First-principles data

At the r2SCAN with half a core hole level, a hydroxyl's O at interstitial H (charge +1) in amorphous In2O3 (remark: such values missed their lab check; a learned potential made the glass; some sites aren't minima in HSE06; some sites include a lasting rearrangement of the glass) shows a shift of the onset of the O K-edge absorption (relative to the same atom without the defect, mean over 16 sites) of 2.22 eV, a shift of the onset of the O K-edge absorption (relative to the same atom without the defect, lowest of 16 sites) of 1.48 eV, a shift of the onset of the O K-edge absorption (relative to the same atom without the defect, highest of 16 sites) of 2.65 eV, a scatter (1σ) of the shift of the onset of the O K-edge absorption (over 16 sites) of 0.34 eV, a shift of the onset of the O K-edge absorption (relative to the same atom without the defect, mean over the 4 sites where it's bonded to 2 In) of 1.99 eV and a shift of the onset of the O K-edge absorption (relative to the same atom without the defect, mean over the 11 sites where it's bonded to 3 In) of 2.30 eV.
At the r2SCAN with a full core hole level, an O atom (neighbours Zn at 1.94 Å (which has 4 O), Ga at 2.06 Å (5 O), Zn at 2.12 Å (5 O), In at 2.30 Å (5 O); 3.25 Å from the defect) at an O vacancy (charge 0; the missing O was bonded to 3 In and 1 Zn; nearest metals In at 1.8 Å, Zn at 1.8 Å, In at 2.5 Å, In at 3.1 Å and Zn at 3.6 Å) in non-crystalline In–Ga–Zn oxide with [In]:[Ga]:[Zn] = 4:2:3 (remark: such values missed their lab check; a learned potential made the glass) shows a shift of the onset of the O K-edge absorption (relative to the same atom without the defect) of 0.20 eV and a shift of the centroid of the O K-edge absorption (relative to the same atom without the defect) of -0.06 eV.
According to r2SCAN with a full core hole, an O atom (of a hydroxyl; neighbours Ga at 1.94 Å (which has 4 O), Zn at 2.06 Å (4 O); H at 0.972 Å; 0.97 Å from the defect) at interstitial H (charge +1; as a hydroxyl; nearest metals Ga at 2.4 Å, Zn at 2.7 Å, Zn at 2.8 Å, Zn at 2.9 Å and Ga at 3.0 Å) in amorphous In-Ga-Zn oxide (In:Ga:Zn = 3:1:1) (remark: such values missed their lab check; a learned potential made the glass) has a shift of the onset of the O K-edge absorption (relative to the same atom without the defect) of 1.72 eV and a shift of the centroid of the O K-edge absorption (relative to the same atom without the defect) of 0.93 eV.
According to r2SCAN with a full core hole, an O atom (neighbours Ga at 1.81 Å (which has 4 O), Zn at 1.92 Å (4 O), In at 2.11 Å (5 O); 2.8 Å from the defect) at an O vacancy (charge 0; the missing O was bonded to 2 In, 1 Ga and 1 Zn; nearest metals Ga at 1.8 Å, In at 2.1 Å, In at 2.1 Å, Zn at 2.5 Å and Ga at 3.5 Å) in non-crystalline In–Ga–Zn oxide with [In]:[Ga]:[Zn] = 5:1:3 (remark: such values missed their lab check; a learned potential made the glass) has a shift of the onset of the O K-edge absorption (relative to the same atom without the defect) of -0.68 eV and a shift of the centroid of the O K-edge absorption (relative to the same atom without the defect) of 0.08 eV.
According to r2SCAN with half a core hole, an O atom (of a hydroxyl; neighbours Zn at 2.03 Å (which has 4 O), In at 2.14 Å (6 O), In at 2.44 Å (6 O); H at 0.973 Å; 0.97 Å from the defect) at interstitial H (charge +1; as a hydroxyl; nearest metals Zn at 2.4 Å, In at 2.6 Å, In at 2.6 Å, Ga at 2.9 Å and Ga at 3.0 Å) in non-crystalline In–Ga–Zn oxide with [In]:[Ga]:[Zn] = 1:2:1 (remark: such values missed their lab check; a learned potential made the glass) has a shift of the onset of the O K-edge absorption (relative to the same atom without the defect) of 1.61 eV and a shift of the centroid of the O K-edge absorption (relative to the same atom without the defect) of 1.15 eV.
According to LAK with a full core hole on r2SCAN geometries, an O atom (neighbours Ga at 1.97 Å (which has 4 O), Zn at 2.03 Å (5 O), In at 2.09 Å (5 O), In at 2.33 Å (4 O); 2.39 Å from the defect) at an O vacancy (charge 0; the missing O was bonded to 1 In, 2 Ga and 1 Zn; nearest metals In at 1.6 Å, Zn at 2.0 Å, Ga at 2.3 Å, Ga at 2.5 Å and Ga at 2.8 Å) in non-crystalline InGaZnO$_4$ (remark: such values missed their lab check; a learned potential made the glass) has a shift of the onset of the O K-edge absorption (relative to the same atom without the defect) of 0.05 eV and a shift of the centroid of the O K-edge absorption (relative to the same atom without the defect) of 0.63 eV.
According to r2SCAN with half a core hole, an O atom (of a hydroxyl; neighbours Ga at 1.84 Å (which has 4 O), Ga at 1.87 Å (5 O); H at 1.006 Å; 1.01 Å from the defect) at interstitial H (charge +1; as a hydroxyl; nearest metals Ga at 2.3 Å, Ga at 2.4 Å, Ga at 2.4 Å, Ga at 2.8 Å and Ga at 3.0 Å) in amorphous Ga2O3 (remark: such values missed their lab check; a learned potential made the glass) has a shift of the onset of the O K-edge absorption (relative to the same atom without the defect) of 2.40 eV and a shift of the centroid of the O K-edge absorption (relative to the same atom without the defect) of 1.80 eV.
According to r2SCAN with half a core hole, an O atom (neighbours Ga at 1.85 Å (which has 4 O), Zn at 2.01 Å (4 O), Zn at 2.04 Å (3 O), Zn at 2.29 Å (4 O); 3.11 Å from the defect) at an O vacancy (charge 0; the missing O was bonded to 1 In and 2 Zn; nearest metals Zn at 1.6 Å, Zn at 1.7 Å, In at 1.9 Å, Zn at 3.0 Å and Zn at 3.0 Å) in non-crystalline In–Ga–Zn oxide with [In]:[Ga]:[Zn] = 1:3:6 (remark: such values missed their lab check; a learned potential made the glass) has a shift of the onset of the O K-edge absorption (relative to the same atom without the defect) of -0.32 eV and a shift of the centroid of the O K-edge absorption (relative to the same atom without the defect) of -0.16 eV.
At the r2SCAN with half a core hole level, an O atom (of a hydroxyl; neighbours Zn at 1.98 Å (which has 4 O), In at 2.19 Å (5 O), In at 2.53 Å (6 O); H at 0.970 Å; 0.97 Å from the defect) at interstitial H (charge +1; as a hydroxyl; nearest metals Zn at 2.3 Å, In at 2.6 Å, In at 2.8 Å, Ga at 2.8 Å and Zn at 3.3 Å) in non-crystalline In–Ga–Zn oxide with [In]:[Ga]:[Zn] = 1:1:2 (remark: such values missed their lab check; a learned potential made the glass) shows a shift of the onset of the O K-edge absorption (relative to the same atom without the defect) of 2.48 eV and a shift of the centroid of the O K-edge absorption (relative to the same atom without the defect) of 1.41 eV.
According to r2SCAN with a full core hole, an O atom (neighbours Zn at 1.91 Å (which has 4 O), Zn at 1.93 Å (3 O), In at 2.19 Å (5 O), In at 2.41 Å (6 O); 3.43 Å from the defect) at an O vacancy (charge +2; the missing O was bonded to 2 In and 1 Zn; nearest metals In at 2.0 Å, In at 2.1 Å, Zn at 2.8 Å, Zn at 3.3 Å and Zn at 3.5 Å) in amorphous In-Zn mixed oxide with a molar In-to-Zn ratio of 1:1 (remark: such values missed their lab check; a learned potential made the glass) has a shift of the onset of the O K-edge absorption (relative to the same atom without the defect) of 0.23 eV and a shift of the centroid of the O K-edge absorption (relative to the same atom without the defect) of 0.27 eV.
At the r2SCAN with half a core hole level, an O atom (neighbours Zn at 1.92 Å (which has 4 O), Zn at 1.94 Å (4 O), In at 2.01 Å (4 O); 3.12 Å from the defect) at an O vacancy (charge +2; the missing O was bonded to 3 In; nearest metals In at 2.5 Å, In at 2.5 Å, In at 2.5 Å, In at 3.3 Å and Zn at 3.4 Å) in amorphous In-Ga-Zn oxide (In:Ga:Zn = 2:1:2) (remark: such values missed their lab check; a learned potential made the glass; includes a lasting rearrangement of the glass) shows a shift of the onset of the O K-edge absorption (relative to the same atom without the defect) of -1.09 eV and a shift of the centroid of the O K-edge absorption (relative to the same atom without the defect) of -0.09 eV.
According to LAK with a full core hole on r2SCAN geometries, an O atom (neighbours In at 2.16 Å (which has 6 O), In at 2.16 Å (6 O), In at 2.22 Å (5 O), In at 2.32 Å (4 O); 3.7 Å from the defect) at an O vacancy (charge 0; the missing O was bonded to 4 In; nearest metals In at 1.7 Å, In at 2.1 Å, In at 2.5 Å, In at 2.6 Å and Ga at 3.8 Å) in amorphous In-Ga mixed oxide with a molar In-to-Ga ratio of 1:1 (remark: such values missed their lab check; a learned potential made the glass; includes a lasting rearrangement of the glass) has a shift of the onset of the O K-edge absorption (relative to the same atom without the defect) of 0.06 eV and a shift of the centroid of the O K-edge absorption (relative to the same atom without the defect) of 0.03 eV.
At the r2SCAN with half a core hole level, an O atom (neighbours Ga at 1.82 Å (which has 4 O), In at 2.08 Å (5 O), In at 2.13 Å (5 O); 2.39 Å from the defect) at an O vacancy (charge +2; the missing O was bonded to 4 In; nearest metals In at 2.4 Å, In at 2.5 Å, In at 2.6 Å, In at 3.1 Å and In at 3.2 Å) in amorphous In-Ga mixed oxide with a molar In-to-Ga ratio of 3:1 (remark: such values missed their lab check; a learned potential made the glass; includes a lasting rearrangement of the glass) shows a shift of the onset of the O K-edge absorption (relative to the same atom without the defect) of -0.31 eV and a shift of the centroid of the O K-edge absorption (relative to the same atom without the defect) of -0.36 eV.
According to r2SCAN with a full core hole, an O atom (neighbours Zn at 1.95 Å (which has 4 O), Zn at 2.03 Å (4 O), Zn at 2.10 Å (4 O), In at 2.12 Å (4 O); 2.12 Å from the defect) at an O vacancy (charge +2; the missing O was bonded to 2 In and 2 Zn; nearest metals Zn at 2.0 Å, Zn at 2.4 Å, In at 2.4 Å, In at 2.7 Å and Zn at 3.0 Å) in non-crystalline In–Ga–Zn oxide with [In]:[Ga]:[Zn] = 5:1:6 (remark: such values missed their lab check; a learned potential made the glass) has a shift of the onset of the O K-edge absorption (relative to the same atom without the defect) of -0.04 eV and a shift of the centroid of the O K-edge absorption (relative to the same atom without the defect) of -0.09 eV.
According to LAK with a full core hole on r2SCAN geometries, an O atom (neighbours Ga at 1.87 Å (which has 4 O), In at 2.17 Å (5 O), In at 2.21 Å (6 O); 2.96 Å from the defect) at an O vacancy (charge 0; the missing O was bonded to 1 In, 1 Ga and 2 Zn; nearest metals Ga at 1.7 Å, Zn at 1.8 Å, Zn at 1.9 Å, In at 2.6 Å and Ga at 3.3 Å) in non-crystalline In–Ga–Zn oxide with [In]:[Ga]:[Zn] = 3:1:2 (remark: such values missed their lab check; a learned potential made the glass) has a shift of the onset of the O K-edge absorption (relative to the same atom without the defect) of -0.22 eV and a shift of the centroid of the O K-edge absorption (relative to the same atom without the defect) of -0.22 eV.
According to r2SCAN with half a core hole, an O atom (of a hydroxyl; neighbours Zn at 1.97 Å (which has 4 O), Zn at 2.07 Å (4 O), Zn at 2.15 Å (4 O); H at 1.006 Å; 1.01 Å from the defect) at interstitial H (charge +1; as a hydroxyl; nearest metals Zn at 2.4 Å, Zn at 2.5 Å, Zn at 2.6 Å, In at 2.7 Å and Zn at 2.8 Å) in amorphous In-Zn mixed oxide with a molar In-to-Zn ratio of 1:3 (remark: such values missed their lab check; a learned potential made the glass; includes a lasting rearrangement of the glass) has a shift of the onset of the O K-edge absorption (relative to the same atom without the defect) of 1.84 eV and a shift of the centroid of the O K-edge absorption (relative to the same atom without the defect) of 1.19 eV.
At the LAK with a full core hole on r2SCAN geometries level, an O atom (neighbours Ga at 1.90 Å (which has 4 O), In at 2.09 Å (5 O), In at 2.29 Å (6 O), In at 2.29 Å (4 O); 2.69 Å from the defect) at an O vacancy (charge 0; the missing O was bonded to 3 In; nearest metals In at 2.0 Å, In at 2.1 Å, In at 2.3 Å, In at 2.9 Å and Zn at 3.2 Å) in non-crystalline In–Ga–Zn oxide with [In]:[Ga]:[Zn] = 10:1:1 (remark: such values missed their lab check; a learned potential made the glass; it may ionize in a larger cell) shows a shift of the onset of the O K-edge absorption (relative to the same atom without the defect) of -0.75 eV and a shift of the centroid of the O K-edge absorption (relative to the same atom without the defect) of -0.24 eV.
According to r2SCAN with half a core hole, an O atom (of a hydroxyl; neighbours In at 2.17 Å (which has 6 O), In at 2.24 Å (6 O), In at 2.28 Å (6 O); H at 0.988 Å; 0.99 Å from the defect) at interstitial H (charge +1; as a hydroxyl; nearest metals In at 2.3 Å, Ga at 2.6 Å, In at 2.6 Å, In at 2.7 Å and Ga at 2.9 Å) in non-crystalline In–Ga–Zn oxide with [In]:[Ga]:[Zn] = 2:2:1 (remark: such values missed their lab check; a learned potential made the glass) has a shift of the onset of the O K-edge absorption (relative to the same atom without the defect) of 1.97 eV and a shift of the centroid of the O K-edge absorption (relative to the same atom without the defect) of 1.57 eV.
At the r2SCAN with half a core hole level, an O atom (of a hydroxyl; neighbours Ga at 1.87 Å (which has 4 O), Ga at 1.94 Å (6 O); H at 1.007 Å; 1.01 Å from the defect) at interstitial H (charge +1; as a hydroxyl; nearest metals Ga at 2.3 Å, In at 2.4 Å, Ga at 2.5 Å, Ga at 2.8 Å and In at 3.0 Å) in amorphous In-Ga-Zn oxide (In:Ga:Zn = 2:1:1) (remark: such values missed their lab check; a learned potential made the glass) shows a shift of the onset of the O K-edge absorption (relative to the same atom without the defect) of 1.83 eV and a shift of the centroid of the O K-edge absorption (relative to the same atom without the defect) of 1.43 eV.